Computed values

Si–O bond cleavage by aqueous OH⁻ at SiF<sub>2</sub>-O in the SiF<sub>2</sub>O(SiH<sub>2</sub>O)<sub>2</sub> ring (a cluster model of strained SiO<sub>2</sub>), 3 additional explicit water molecules, 1 M etchant, associative mechanism; ωB97M-V/C-PCM//B3LYP-D4 (remark: this method missed its lab check); activation free energy at 25 °C (largest rise from the reactants or any earlier minimum) 29.7 kJ mol⁻¹; per-bond log10 TST rate (rate in s⁻¹) for 1 M etchant at T = 25 °C 7.6
unsaturated bond on Si coordinated by three O atoms close to where nitrided SiO<sub>2</sub> meets the Si(110) surface, 6.1 Å into the amorphous SiO2 from interface 1, total charge 0, reaction: Si• + H2 → Si-H + H; HSE06 + transition-state theory with a kT/h prefactor (remark: one path at one site in one model; this method missed its lab check); log10(k<sub>f</sub>/s⁻¹) with zero-point energy correction at 125 °C 8.6; log10(k<sub>f</sub>/s⁻¹) with zero-point energy correction at 400 °C 10.6
bare Ru(0001), N atom (in C8H20N2Si; bonded to 2 C and Si) of reacted SiH2(NEt2)2 (split into C8H20N2Si (on Ru) and 2 × H (on Ru)), coverage 0.63 per nm²; PBEsol ΔSCF on r2SCAN+rVV10 geometries (remark: its lab check passed, but had no case like this; other products may be lower); N 1s XPS peak position on a Fermi-referenced binding-energy scale calibrated with one measured line 398.20 eV
Cs + Lu system (two neutral atoms in free space), lowest-energy electronic solution found, classical scattering integral over the repulsive part of the pair potential, energy as E<sub>CM</sub>; scalar-relativistic Hartree-Fock (remark: not checked against measurements); σ<sub>m</sub> at 100 eV 6.19 Å²; σ<sub>m</sub> at 300 eV 3.80 Å²; σ<sub>m</sub> at 1000 eV 2.11 Å²; σ<sub>m</sub> at 3000 eV 1.18 Å²
amorphous SiBCN containing 8 atomic percent hydrogen (modeled as Si<sub>28</sub>B<sub>24</sub>N<sub>54</sub>C<sub>8</sub>H<sub>10</sub>), reaction Si-N + H2O → Si-OH + H-N of one molecule with one Si-N bond, at one representative 1.72 Å Si–N bond, attacked Si coordinated by 3 N and 1 C, leaving N by 1 B and 2 Si at 108° and 117° to that bond; transition-state theory on r2SCAN+rVV10 (remark: not checked against measurements; the glass is a bond-switching model; other bonds change too; this glass's gap and easiest reactions may be those of defects; includes the molecule's move from another atom, where it may react more easily; the attacked bond doesn't fully break; no tunnelling or back reaction); log10 of the rate constant in s⁻¹ from the pre-reaction complex at 400 °C 3.4; log10 of the rate constant in s⁻¹ from the pre-reaction complex at 900 °C 7.6
HCl on the (101) surface of α-cristobalite SiO<sub>2</sub> carrying 4.9 Si–H groups per nm², molecular adsorption, coverage 0.61 nm⁻²; ωB97M-V//r2SCAN+rVV10 (remark: not checked against measurements); adsorption energy, defined as E(adsorbate/surface) − E(surface) − E(free adsorbate) -0.25 eV
B11 TiCu, (111)-oriented single crystal, current direction [1-10], completely diffuse boundary scattering at the surfaces; r2SCAN + a Boltzmann size-effect model (remark: not checked against measurements; its bulk resistivity comes from a calculation that missed its lab check); ρ(295 K) of a square wire, w = h = 5 nm 30.6 μΩ cm; ρ(295 K) of a square wire, w = h = 10 nm 23.4 μΩ cm; ρ(295 K) of a square wire, w = h = 20 nm 19.7 μΩ cm
A-lanthanum oxide, Cr-on-La substitution, charge-state-specific ground-state geometry; DD-r2SCAN (remark: the supercell may bias an open shell's anisotropy; not checked against measurements); sensitivity of the defect formation energy to biaxial tensile strain in the (001) plane, charge state +1, electron chemical potential at the VBM 217 meV/%; strain coefficient of the formation energy for uniaxial stress along [100], tension positive, charge state q = +1, E<sub>F</sub> = VBM 42 meV/%
loss of one H atom from adsorbed CH<sub>2</sub>C to the Ir(111) surface, leaving CHC* and H*, at an iodine precoverage of 3.9 atoms per nm², 1.03 nm² surface supercell; r2SCAN+rVV10//rev-vdW-DF2 (remark: the same calculation in rev-vdW-DF2 missed its lab check on clean surfaces' barriers); forward activation barrier from the adsorbed reactant 1.60 eV; reverse barrier height, E<sub>b</sub>,rev, from products at infinite separation on the surface 0.75 eV; transition-state destabilization relative to the clean surface, both energies referenced to the gas (positive = less stable) 0.58 eV
monoclinic (P21/c) ZrO2 with Mg on 3.12% of the cation sites and Ta on 6.25% of the cation sites, stress-free, one quasi-random Zr29Ta2MgO64 cell; r2SCAN+rVV10 (remark: not checked against measurements); calculated energy gap (counting any defect levels) 3.99 eV
Σ99 (771)[1-10] symmetric tilt grain boundary in diamond-cubic Si; r²SCAN (remark: from thin grains and few k-points, so it can be tenths of an eV off; a lower structure may exist; may depend on the cell's size); highest occupied level relative to the bulk VBM 0.02 eV; lowest empty level referenced to the bulk CBM -0.10 eV
La<sub>3</sub>In<sub>4</sub>Ge (I4/mcm), r2SCAN-relaxed structure; LAK + Boltzmann transport with a constant mean free path (remark: not checked against measurements); [ρ(B) − ρ(0)]/ρ(0) (orbital, B ⊥ J, mean of three axes, Bλ = 100 T nm) 6.2 %; [ρ(B) − ρ(0)]/ρ(0) (orbital, B ⊥ J, mean of three axes, Bλ = 1000 T nm) 110 %; longitudinal orbital MR (three-axis average, field × mean free path = 100 T nm) 3.6 %; longitudinal orbital MR (three-axis average, field × mean free path = 1000 T nm) 40 %
InGaZnO4 (P2/m), Mg on Zn's site next to interstitial H, Ga and Zn ordered in rows, charge +1, C1 symmetry, local vibrational mode: the highest of 3, mainly a stretch of O-H; PBEsol at r2SCAN's lattice; mode frequency (harmonic) 3382 cm⁻¹
near-interfacial V_O defect with one H atom added, a-SiO<sub>2</sub> on a-InGaZnO<sub>4</sub>, model #2, within non-crystalline SiO<sub>2</sub>, 1.7 Å from interface no. 1; HSE (remark: one site in one model; the passivant doesn't stay bonded at the defect; this method missed its lab check); isotropic Si-29 hyperfine coupling constant of the atom with the largest spin density, charge state +2 -1175.7 MHz
an isolated pair of neutral Ni and Hf atoms, lowest electronic state found, spin-unrestricted; scalar-relativistic r2SCAN; mean-square total spin ⟨S²⟩ at a distance of 0.3 Å 6.01; mean-square total spin ⟨S²⟩ at a distance of 0.35 Å 6.01; mean-square total spin ⟨S²⟩ at a distance of 0.4 Å 6.19; mean-square total spin ⟨S²⟩ at a distance of 0.45 Å 6.05; mean-square total spin ⟨S²⟩ at a distance of 0.5 Å 6.02; mean-square total spin ⟨S²⟩ at a distance of 0.6 Å 6.00
organosilicate glass (SiCOH) with 25% of the bridging O atoms replaced by CH<sub>2</sub> (Si<sub>32</sub>C<sub>16</sub>O<sub>48</sub>H<sub>32</sub> supercell), reaction Si-O + HCl → Si-Cl + H-O of one molecule with one Si-O bond, one representative site, d(Si–O) = 1.62 Å, ∠Si–O–Si = 144°, attacked Si bound to 4 O, leaving O to 2 Si; r2SCAN on r2SCAN+rVV10 geometries (remark: the same calculation in r2SCAN+rVV10 missed its lab check on reaction energies; the glass is a bond-switching model; the attacked bond doesn't fully break); energy of reaction from the separated gas molecule and glass, negative when energetically favored 1.05 eV